{"formula": "tetragonal Hf2Ga2Al", "sg": "P4/mbm", "case": "neutral Ga-site vacancy, vs. pure elements, 40 atoms/cell", "xc": "PET-OMat-S (machine-learned potential)", "defect formation energy [eV]": 1.61}
{"formula": "monoclinic Hg3Zn3Se2Te4", "sg": "Cm", "case": "neutral Hg-site vacancy (site 2 of 3), vs. pure elements, 36 atoms/cell", "xc": "OFR2", "remark": "doubtful: it includes the strain energy of another functional's geometry", "defect formation energy [eV]": 1.17}
{"formula": "monoclinic SrMg7Al5", "sg": "Cm", "case": "neutral Mg-site vacancy (next to 5 Al, 5 Mg and 2 Sr), vs. pure elements, 26 atoms/cell", "xc": "HSE06", "remark": "doubtful: it includes the strain energy of another functional's geometry", "defect formation energy [eV]": 0.83}
{"formula": "D03-type V3Al", "case": "neutral Al-site vacancy, V-rich limit, 32-atom supercell", "xc": "LDA", "remark": "doubtful: it includes the strain energy of another functional's geometry", "defect formation energy [eV]": 2.59}
{"formula": "orthorhombic NbWIr2", "sg": "Pmmm", "case": "neutral Ir on the W site, vs. pure elements, 32 atoms/cell", "xc": "HSE06", "remark": "doubtful: it includes the strain energy of another functional's geometry", "defect formation energy [eV]": -0.30}
{"formula": "monoclinic In6NPAs4", "sg": "Pm", "case": "neutral In-site vacancy (site 5 of 6), vs. pure elements, 24 atoms/cell", "xc": "LDA", "remark": "doubtful: it includes the strain energy of another functional's geometry", "defect formation energy [eV]": 2.78}
{"formula": "monoclinic Rb3VCO8", "sg": "Cm", "case": "neutral O-site vacancy (site 4 of 6), vs. pure elements, 26 atoms/cell", "xc": "HSE06", "defect formation energy [eV]": 4.66}
{"formula": "monoclinic CdHgZn2S4", "sg": "Pm", "case": "neutral S-site vacancy (next to 1 Cd, 2 Hg and 1 Zn), vs. pure elements, 32 atoms/cell", "xc": "PBEsol", "defect formation energy [eV]": 1.12}
{"formula": "cubic Au3TaSe4", "sg": "P-43m", "case": "neutral Au-site vacancy, vs. pure elements, 32 atoms/cell", "xc": "PET-OMat-S (machine-learned potential)", "defect formation energy [eV]": -0.31}
{"formula": "orthorhombic Y5Ir2Pb", "sg": "Fmmm", "case": "neutral Ir-site vacancy (site 2 of 2), vs. pure elements, 32 atoms/cell", "xc": "OFR2", "remark": "doubtful: it includes the strain energy of another functional's geometry", "defect formation energy [eV]": 2.43}
{"formula": "rhombohedral SrPt3", "sg": "R-3m", "case": "neutral Pt-site vacancy (site 3 of 3), Pt-rich limit, 36-atom supercell", "xc": "PBEsol", "defect formation energy [eV]": 1.98}
{"formula": "monoclinic TaW3S5Se3", "sg": "Pm", "case": "neutral W-site vacancy (next to 2 S and 4 Se), vs. pure elements, 24 atoms/cell", "xc": "HSE06+D3(BJ)", "remark": "doubtful: it includes the strain energy of another functional's geometry", "defect formation energy [eV]": 4.44}
{"formula": "monoclinic InGaAl2N4", "sg": "C2/m", "case": "neutral N-site vacancy (next to 3 Al, 2 Ga and 1 In), vs. pure elements, 32 atoms/cell", "xc": "optB88-vdW", "remark": "doubtful: it includes the strain energy of another functional's geometry", "defect formation energy [eV]": 3.32}
{"formula": "trigonal Ba3MgFe2O9", "sg": "P-3m1", "case": "neutral O-site vacancy (next to 2 Fe), vs. pure elements, 30 atoms/cell", "xc": "GAM", "remark": "doubtful: it includes the strain energy of another functional's geometry", "defect formation energy [eV]": -0.40}
{"formula": "monoclinic Y2Ni2Cu3", "sg": "C2/m", "case": "neutral Cu-site vacancy (6-fold site), vs. pure elements, 28 atoms/cell", "xc": "r2SCAN", "defect formation energy [eV]": 1.48}
{"formula": "tetragonal RuNi6Zn", "sg": "P4/mmm", "case": "neutral Ni-site vacancy (next to 8 Ni, 2 Ru and 2 Zn), vs. pure elements, 32 atoms/cell", "xc": "r2SCAN+rVV10", "remark": "doubtful: it includes the strain energy of another functional's geometry", "defect formation energy [eV]": 0.06}
{"formula": "monoclinic Ga3AlAs2Sb2", "sg": "C2", "case": "neutral Ga on the Al site, vs. pure elements, 32 atoms/cell", "xc": "PBEsol", "defect formation energy [eV]": 0.10}
{"formula": "triclinic NiCO5", "sg": "P1", "case": "neutral interstitial O, vs. pure elements, 35 atoms/cell", "xc": "HSE06", "remark": "doubtful: it includes the strain energy of another functional's geometry", "defect formation energy [eV]": 1.85}
{"formula": "trigonal Na3Ba3PBi2", "sg": "P31m", "case": "neutral Na on the Ba site, vs. pure elements, 27 atoms/cell", "xc": "r2SCAN+rVV10", "defect formation energy [eV]": 2.03}
{"formula": "orthorhombic Ta4Mo3Ir", "sg": "Pmmm", "case": "neutral Mo-site vacancy (8-fold site), vs. pure elements, 32 atoms/cell", "xc": "r2SCAN+SOC", "remark": "doubtful: it includes the strain energy of another functional's geometry", "defect formation energy [eV]": 3.44}
{"formula": "rhombohedral Mg2AgO6I", "sg": "R3", "case": "neutral Ag-site vacancy, vs. pure elements, 40 atoms/cell", "xc": "HSE06", "remark": "doubtful: it includes the strain energy of another functional's geometry", "defect formation energy [eV]": 1.47}
{"formula": "orthorhombic NiAu4Cu3", "sg": "Pmmm", "case": "neutral Cu-site vacancy (next to 8 Au, 2 Cu and 2 Ni), vs. pure elements, 32 atoms/cell", "xc": "LDA", "remark": "doubtful: it includes the strain energy of another functional's geometry", "defect formation energy [eV]": 1.19}
{"formula": "Pb6SSe2Te3", "sg": "P1", "case": "neutral Pb vacancy (next to 4 Se and 2 Te), 24-atom cell, from the pure elements", "xc": "HSE06", "remark": "doubtful: it includes the strain energy of another functional's geometry", "defect formation energy [eV]": 2.15}
{"formula": "orthorhombic Ba5RhAu2", "sg": "Pbam", "case": "neutral Ba-site vacancy (next to 2 Rh), vs. pure elements, 32 atoms/cell", "xc": "PBEsol", "defect formation energy [eV]": 1.63}
{"formula": "Hf3C2Si", "sg": "P63/mmc", "case": "neutral Si vacancy, 36-atom cell, from the pure elements", "xc": "PBEsol", "defect formation energy [eV]": 2.44}
{"formula": "cubic LaCu5", "sg": "F-43m", "case": "neutral Cu-site vacancy (16-fold site), La-rich limit, 24-atom supercell", "xc": "LDA", "remark": "doubtful: it includes the strain energy of another functional's geometry", "defect formation energy [eV]": 0.76}
{"formula": "trigonal Pb6S2Se3Te", "sg": "P3m1", "case": "neutral Pb-site vacancy (site 6 of 6), vs. pure elements, 36 atoms/cell", "xc": "LDA", "remark": "doubtful: it includes the strain energy of another functional's geometry", "defect formation energy [eV]": 2.38}
{"formula": "GaAl3As2P2", "sg": "Pm", "case": "neutral As vacancy (next to 4 Al), 32-atom cell, from the pure elements", "xc": "PBEsol+D3(BJ)", "remark": "doubtful: it includes the strain energy of another functional's geometry", "defect formation energy [eV]": 4.06}
{"formula": "rhombohedral CaHf4S8", "sg": "R-3m", "case": "neutral S-site vacancy (3-fold site), vs. pure elements, 26 atoms/cell", "xc": "SevenNet-l3i5 (machine-learned potential)", "defect formation energy [eV]": 4.06}
{"formula": "Ti2MoRu", "sg": "P4/mmm", "case": "neutral Mo-on-Ti antisite, 32-atom cell, from the pure elements", "xc": "HSE06", "remark": "doubtful: it includes the strain energy of another functional's geometry", "defect formation energy [eV]": 0.30}
{"formula": "Nb4AsP3", "sg": "Pm", "case": "neutral P vacancy (site 1 of 6), 32-atom cell, from the pure elements", "xc": "HSE06", "remark": "doubtful: it includes the strain energy of another functional's geometry", "defect formation energy [eV]": 4.67}
{"formula": "orthorhombic MgHg3Te4", "sg": "Pmn21", "case": "neutral Te-site vacancy (site 3 of 3), vs. pure elements, 32 atoms/cell", "xc": "LAK", "remark": "doubtful: it includes the strain energy of another functional's geometry", "defect formation energy [eV]": 0.83}